According to r2SCAN+U, ordered Ba0.5Ca0.5Fe2O4 (P-31m) has a band gap pressure coefficient of 2.3 meV/GPa, a calculated derivative of the band gap with respect to ln V of -0.24 eV, a calculated slope of the minimum direct gap vs. ln(V/V0) of -0.20 eV, a d ln M/d ln V of 0.11 and a B of 102 GPa.

At the r2SCAN+rVV10 level, C5H6CoO4 (P2/c) shows a band gap pressure coefficient of -44.4 meV/GPa, a calculated derivative of the band gap with respect to ln V of 0.73 eV, a calculated slope of the minimum direct gap vs. ln(V/V0) of 0.75 eV, a d ln M/d ln V of 0.07 and a B of 16.5 GPa.

At the r2SCAN level, the silver magnesium niobium oxide AgMg2Nb2O8 (P-1) shows a band gap pressure coefficient of 7.5 meV/GPa, a calculated derivative of the band gap with respect to ln V of -0.87 eV, a calculated slope of the minimum direct gap vs. ln(V/V0) of -0.82 eV, a d ln M/d ln V of 0.12 and a B of 116 GPa.

At the r2SCAN level, the gold gallium sulfide AuGaS2 (R-3m) shows a band gap pressure coefficient of -20.3 meV/GPa, a calculated derivative of the band gap with respect to ln V of 1.47 eV and a B of 72.3 GPa.

At the r2SCAN level, SrAl3(BO3)4 (R32) shows a band gap pressure coefficient of -2.5 meV/GPa, a calculated derivative of the band gap with respect to ln V of 0.42 eV, a calculated slope of the minimum direct gap vs. ln(V/V0) of 0.46 eV, a d ln M/d ln V of 0.15 and a B of 167 GPa.

At the r2SCAN level, Ca4TbO(BO3)3 (Cm) (remark: 4f levels left out) shows a band gap pressure coefficient of 53.5 meV/GPa, a calculated derivative of the band gap with respect to ln V of -5.87 eV, a calculated slope of the minimum direct gap vs. ln(V/V0) of -5.87 eV and a B of 110 GPa.

At the r2SCAN+rVV10 level, ScSbS3 (P21/m) shows a band gap pressure coefficient of -82.5 meV/GPa, a calculated derivative of the band gap with respect to ln V of 2.61 eV, a calculated slope of the minimum direct gap vs. ln(V/V0) of 2.52 eV and a B of 31.7 GPa.

At the r2SCAN+U level, cubic CsFeO2 shows a band gap pressure coefficient of 17.0 meV/GPa, a calculated derivative of the band gap with respect to ln V of -1.40 eV, a calculated slope of the minimum direct gap vs. ln(V/V0) of -1.41 eV, a d ln M/d ln V of 0.18 and a B of 82.2 GPa.

According to r2SCAN+rVV10, C2H8Cl2CoN4S2 (Cc) has a band gap pressure coefficient of -39.4 meV/GPa, a calculated derivative of the band gap with respect to ln V of 0.54 eV, a calculated slope of the minimum direct gap vs. ln(V/V0) of 0.80 eV, a d ln M/d ln V of 0.01 and a B of 13.8 GPa.

According to r2SCAN+rVV10, C12H12O2 (P21/c) has a band gap pressure coefficient of -123 meV/GPa, a calculated derivative of the band gap with respect to ln V of 1.56 eV, a calculated slope of the minimum direct gap vs. ln(V/V0) of 1.41 eV and a B of 12.7 GPa.

According to r2SCAN, the magnesium zinc tin fluoride MgZnSnF6 (P312) has a band gap pressure coefficient of -65.5 meV/GPa, a calculated derivative of the band gap with respect to ln V of 4.82 eV, a calculated slope of the minimum direct gap vs. ln(V/V0) of 4.21 eV and a B of 73.6 GPa.

According to r2SCAN, the barium tantalum vanadium sulfide Ba2TaVS6 (C2/m) has a band gap pressure coefficient of -44.6 meV/GPa, a calculated derivative of the band gap with respect to ln V of 2.59 eV, a calculated slope of the minimum direct gap vs. ln(V/V0) of 2.16 eV, a d ln M/d ln V of 0.63 and a B of 58.1 GPa.

According to r2SCAN, Zn3TeO6 (C2/c) has a band gap pressure coefficient of 31.5 meV/GPa, a calculated derivative of the band gap with respect to ln V of -4.78 eV, a calculated slope of the minimum direct gap vs. ln(V/V0) of -4.34 eV and a B of 152 GPa.

At the r2SCAN level, the silver ruthenium oxide Ag3RuO4 (P4122) shows a band gap pressure coefficient of -22.2 meV/GPa, a calculated derivative of the band gap with respect to ln V of 2.19 eV, a calculated slope of the minimum direct gap vs. ln(V/V0) of 2.75 eV, a d ln M/d ln V of 0.18 and a B of 98.9 GPa.

At the r2SCAN+U level, Mg30AlVO32 (P4/mmm) shows a band gap pressure coefficient of 7.5 meV/GPa, a calculated derivative of the band gap with respect to ln V of -1.24 eV, a d ln M/d ln V of -0.24 and a B of 164 GPa.

According to r2SCAN+U, K3TiF6 (P-1) has a band gap pressure coefficient of -11.3 meV/GPa, a calculated derivative of the band gap with respect to ln V of 0.40 eV, a calculated slope of the minimum direct gap vs. ln(V/V0) of 0.26 eV, a d ln M/d ln V of 0.19 and a B of 35.3 GPa.

At the r2SCAN+rVV10 level, MgIn4S7 (P-3m1) shows a band gap pressure coefficient of -97.7 meV/GPa, a calculated derivative of the band gap with respect to ln V of 3.46 eV, a calculated slope of the minimum direct gap vs. ln(V/V0) of -0.18 eV and a B of 35.4 GPa.

According to r2SCAN+U, WO(AsO4) (C2/c) has a band gap pressure coefficient of 14.7 meV/GPa, a calculated derivative of the band gap with respect to ln V of -0.74 eV, a calculated slope of the minimum direct gap vs. ln(V/V0) of -1.00 eV, a d ln M/d ln V of 0.15 and a B of 50.5 GPa.

At the r2SCAN+rVV10 level, C22H28Ag2N4O10S2 (P-1) shows a band gap pressure coefficient of -114 meV/GPa, a calculated derivative of the band gap with respect to ln V of 1.73 eV, a calculated slope of the minimum direct gap vs. ln(V/V0) of 1.79 eV and a B of 15.3 GPa.

At the r2SCAN level, the lanthanum vanadium nitride LaVN3 (P1) shows a band gap pressure coefficient of 1.3 meV/GPa, a calculated derivative of the band gap with respect to ln V of -0.14 eV, a calculated slope of the minimum direct gap vs. ln(V/V0) of -0.62 eV and a B of 107 GPa.

At the r2SCAN level, the yttrium copper selenide YCuSe2 (P3m1) shows a band gap pressure coefficient of -30.3 meV/GPa, a calculated derivative of the band gap with respect to ln V of 2.05 eV, a calculated slope of the minimum direct gap vs. ln(V/V0) of -2.39 eV and a B of 67.9 GPa.

At the r2SCAN level, intermetallic Hf3Ni3Bi4 (I-43d) shows a band gap pressure coefficient of 4.1 meV/GPa, a calculated derivative of the band gap with respect to ln V of -0.48 eV, a calculated slope of the minimum direct gap vs. ln(V/V0) of -1.29 eV and a B of 118 GPa.

According to r2SCAN, the lithium gallium rhodium oxide LiGaRh4O8 (F-43m) has a band gap pressure coefficient of 8.5 meV/GPa, a calculated derivative of the band gap with respect to ln V of -1.48 eV, a calculated slope of the minimum direct gap vs. ln(V/V0) of -1.48 eV and a B of 175 GPa.

According to r2SCAN+U, the strontium zinc manganese fluoride SrZn2MnF8 (I-4) has a band gap pressure coefficient of -6.4 meV/GPa, a calculated derivative of the band gap with respect to ln V of 0.51 eV, a calculated slope of the minimum direct gap vs. ln(V/V0) of 0.64 eV, a d ln M/d ln V of 0.00 and a B of 79.0 GPa.